With r2SCAN+rVV10, we obtain for monoclinic LaLiS2 in No. 10 (treated as non-magnetic) a density of 3.48 g/cm³ and a cohesive energy of 5.06 eV/atom. With DD-r2SCANH with spin-orbit coupling, we obtain for orthorhombic Br2LiRb in No. 63 a calculated band gap of 7.32 eV. Calculations on tetragonal Be4C4LaLi in No. 123 with linear response in PBEsol yield an electron-phonon coupling λ of 0.71. With r2SCAN+rVV10, we obtain for trigonal Al5Sb3Te2 in No. 156 a formation energy of -0.28 eV per atom. With DD-RSH-CAM with spin-orbit coupling, we obtain for cubic AsBr6Cs2Na in No. 225 a calculated band gap of 4.21 eV. With r2SCAN, we obtain for monoclinic I2NbO in No. 5 a density-of-states mass of the electrons of 2.23 mₑ, an electron mass in the lightest direction of 0.38 mₑ, an electron mass in the heaviest direction of 10.39 mₑ, an electrons' distance to the next band at their edge of 0.54 eV, a density-of-states mass of the holes of 4.90 mₑ and a hole mass in the lightest direction of 1.15 mₑ. With LDA, we obtain for Li3Al2Nb3O12 in R3 a calculated least direct gap of 3.24 eV. Calculations on trigonal FOPY2 in No. 164 with HSE06 yield a calculated least direct gap of 3.08 eV. With r2SCAN+rVV10, we obtain for KLi2F3 in P-62m a static dielectric constant of 4.6. Calculations on orthorhombic AcPd in No. 63 with PBEsol yield a logarithmic mean energy of the phonons that couple of 7.6 meV and a product of λ and the phonons' mean square energy of 25 meV². Calculations on Rb3LuF6 in C2/c with r2SCAN yield a density of 4.66 g/cm³, an energy above competing phases of -5 meV/atom and a cohesive energy of 4.73 eV/atom. With r2SCAN, we obtain for HoCu3Cl6 in P31m (remark: 4f levels left out) a calculated band gap of 2.79 eV. Calculations on monoclinic CrNaS4Ti in No. 6 with r2SCAN+rVV10 yield a largest atomic moment of 2.68 μB, a magnetisation of 0.00 T and a lead of parallel spins over the best other order of -14 meV per magnetic atom. Calculations on orthorhombic Cu2GeSe4Sr in No. 40 with r2SCAN+rVV10 yield a formation energy of -0.81 eV per atom. With r2SCAN+D4, we obtain for NbHS2 in P63/mmc a density of 4.27 g/cm³ and an energy above competing phases of -19 meV/atom. Calculations on tetragonal LiO2Y with r2SCAN, of the electrons alone, at long wavelengths yield a refractive index of 1.878 and a birefringence of 0.013. Calculations on monoclinic Br7ClSn4 in No. 6 with r2SCAN+rVV10 yield a calculated Kane energy of the transition across the least direct gap of 0.49 eV. Calculations on cubic HfOs4Ti3 in No. 229 with r2SCAN yield a density of 14.72 g/cm³, an energy above competing phases of 40 meV/atom, a cohesive energy of 7.37 eV/atom and a states at Fermi level of 0.16 per eV per atom. Calculations on cubic CaLi2Zn in No. 225 with PBEsol yield a magnetic moment of 0.00 μB per atom. Calculations on hexagonal Au2La in No. 191 with r2SCAN yield a magnetic moment of 0.00 μB per atom. With r2SCAN+rVV10, we obtain for hexagonal AuCs in No. 189 a magnetic moment of 0.00 μB per atom. Calculations on Y3Se4 in Pm-3m with phonons alone in r2SCAN, at 300 K yield a mean free path of electrons at 300 K in r2SCAN of 9.1 nm. With r2SCAN+rVV10, we obtain for RbSnF3 in Pnma a formation energy of -2.73 eV per atom. With r2SCAN, we obtain for tetragonal Lu2MgRu in No. 123 a density of 8.78 g/cm³, an energy above competing phases of -16 meV/atom, a cohesive energy of 4.54 eV/atom and a states at Fermi level of 0.43 per eV per atom.